DFT results

With r2SCAN+rVV10, we obtain for tetragonal SnMgO (space group I4/mmm) a net spin moment of 0.00 μB per atom.

Calculations on rhombohedral Ni5MgSc (space group R-3m) with r2SCAN meta-GGA (remark: the magnetic order is undecided) yield a net spin moment of 0.17 μB per atom.

Calculations on Zn3Sn3P4 (space group P-4m2) with r2SCAN+rVV10 yield a net spin moment of 0.00 μB per atom.

With r2SCAN+U, we obtain for monoclinic Mo3O5 (space group P2_1/c) a net spin moment of 0.00 μB per atom.

With r2SCAN+rVV10, we obtain for hexagonal AuSrSb (space group P6_3/mmc) a net spin moment of 0.00 μB per atom.

Calculations on trigonal RuTiS3 (space group P-31c) with r2SCAN+rVV10 yield a net spin moment of 0.00 μB per atom.

Calculations on Lu4FeCo3C4 (space group P42/mmc) with r2SCAN meta-GGA yield a net spin moment of 0.00 μB per atom.

With r2SCAN+rVV10, we obtain for orthorhombic Mo2WMgSe6 (space group Imm2) (remark: the magnetic order is undecided) a net spin moment of 0.10 μB per atom.